formula, space group, system, functional, remark, result
(100) BaBi2Zn2 surface, I4/mmm, film thickness 7.5 Å, HSE06, doubtful, DOS near EF (about ±0.2 eV) 0.279 states/eV per atom
(100) AuPtW surface, P4/nmm, film thickness 9.7 Å, r2SCAN, -, DOS near EF (about ±0.2 eV) 0.540 states/eV per atom
(110) Al3NiPtRh surface, P4mm, film thickness 8.3 Å, PBEsol, -, DOS near EF (about ±0.2 eV) 0.475 states/eV per atom
Ge4ScTi, -, "film with its surfaces parallel to the (010) planes, approximately 9 Å thick, indexed in the ordered unit cell, with Lu on the outermost Sc sites", PBEsol, -, DOS near EF (about ±0.2 eV) 0.621 states/eV per atom
(10-10) Ge2Ni3Sr surface, P63/mmc, film thickness 10.4 Å, PBEsol, -, DOS near EF (about ±0.2 eV) 0.795 states/eV per atom
(110) Mg4ScZn5 surface, P4/mmm, film thickness 9.2 Å, AM05, "doubtful: the cells may differ in a second way, such as a distortion that only some of them made, so their differences needn't come from the stated change", DOS near EF (about ±0.2 eV) 0.459 states/eV per atom
(100) CaO2Y2 surface, I4/mmm, film thickness 5.8 Å, HSE06, doubtful, DOS near EF (about ±0.2 eV) 0.399 states/eV per atom
(100) Al2InZn2 surface, I4/mmm, film thickness 5.9 Å, r2SCAN+SOC, -, DOS near EF (about ±0.2 eV) 0.441 states/eV per atom
(001) V4W5 surface, C2/m, film thickness 6.5 Å, r2SCAN, -, DOS near EF (about ±0.2 eV) 1.140 states/eV per atom
Mg3PdGa2Al3, P-62m, -, PBEsol, -, DOS near EF (about ±0.2 eV) 0.339 states/eV per atom
(100) CaNi4Sb2 surface, P42/mnm, film thickness 3.8 Å, r2SCAN, -, DOS near EF (about ±0.2 eV) 1.225 states/eV per atom
Cu2PdSc2, -, "film with its surfaces parallel to the (110) planes, approximately 12 Å thick, indexed in the ordered unit cell, with Ni on the outermost Cu sites", r2SCAN, -, DOS near EF (about ±0.2 eV) 0.521 states/eV per atom
(100) AlCa2F8 surface, C2/m, film thickness 8.8 Å, mBEEF, -, DOS near EF (about ±0.2 eV) 0.983 states/eV per atom
(11-20) IPSrZr surface, R3m, film thickness 6.0 Å, PBEsol, -, DOS near EF (about ±0.2 eV) 0.663 states/eV per atom
(101) AgY3Zn2 surface, P4/mmm, film thickness 10.1 Å, r2SCAN+SOC, -, DOS near EF (about ±0.2 eV) 0.908 states/eV per atom
(101) Ca5Mg4Y surface, P4/mmm, film thickness 11.4 Å, r2SCAN, -, DOS near EF (about ±0.2 eV) 1.093 states/eV per atom
Bi4Sc5Se, -, "film with its surfaces parallel to the (001) planes, approximately 15 Å thick, indexed in the ordered unit cell, with As on the outermost Bi sites", PBEsol, -, DOS near EF (about ±0.2 eV) 0.319 states/eV per atom
(010) InMgSr3 surface, Cmcm, film thickness 11.0 Å, LDA, -, DOS near EF (about ±0.2 eV) 0.805 states/eV per atom
La3NiSi3, Imm2, -, LDA, -, DOS near EF (about ±0.2 eV) 0.841 states/eV per atom
Ag4Se5Sn, -, "film with its surfaces parallel to the (001) planes, roughly 8 Å in thickness, outermost Sn sites occupied by Zr", SOGGA, doubtful, DOS near EF (about ±0.2 eV) 0.540 states/eV per atom
YScGa, P4/nmm, "(100) surface, 12.7 Å film", SOGGA, -, DOS near EF (about ±0.2 eV) 1.541 states/eV per atom
(110) ordered Ta0.25Nb0.75Ru surface, P4/mmm, film thickness 6.4 Å, HSE06, -, DOS near EF (about ±0.2 eV) 0.480 states/eV per atom
(100) Al3Co4Ta surface, I4/mmm, film thickness 10.2 Å, r2SCAN, -, DOS near EF (about ±0.2 eV) 0.415 states/eV per atom; spin polarisation near the Fermi level 23.10 %; max. atomic spin moment ms 1.128 μB
(110) CoIrZnZr surface, F-43m, film thickness 10.8 Å, PBEsol, -, DOS near EF (about ±0.2 eV) 0.650 states/eV per atom
MnFe3Co, -, "(010) film, about 8 Å thick (on the ordered crystal's own axes), with Pt for the outermost Mn", PBEsol, -, DOS near EF (about ±0.2 eV) 1.236 states/eV per atom; spin polarisation near the Fermi level 3.78 %; max. atomic spin moment ms 2.673 μB
CuMg2Y2, Ibam, -, HSE12, -, DOS near EF (about ±0.2 eV) 0.512 states/eV per atom
(101) AlCa4Sn3 surface, I4/mcm, film thickness 13.3 Å, HSE06, -, DOS near EF (about ±0.2 eV) 0.223 states/eV per atom
NTi3Zn, P63/mmc, -, PBEsol, -, DOS near EF (about ±0.2 eV) 0.398 states/eV per atom; shear modulus (VRH average) 91.23 GPa; E_Hill 226.9 GPa; elastic stiffness constant C11 298.8 GPa; elastic stiffness constant C12 75.49 GPa; elastic stiffness constant C13 65.41 GPa
IrRhZnSn, F-43m, -, HSEsol, -, DOS near EF (about ±0.2 eV) 0.368 states/eV per atom; avg. Fermi velocity vF 4.942 10⁵ m/s
CuGaSi2Sr, I-4m2, -, HSEsol, -, DOS near EF (about ±0.2 eV) 0.148 states/eV per atom
(11-20) Cu2Ga2MgSr surface, P-3m1, film thickness 6.4 Å, HSE06, -, DOS near EF (about ±0.2 eV) 0.469 states/eV per atom
(110) AgTi4Zn surface, P4/mmm, film thickness 6.2 Å, HSE06, -, DOS near EF (about ±0.2 eV) 0.763 states/eV per atom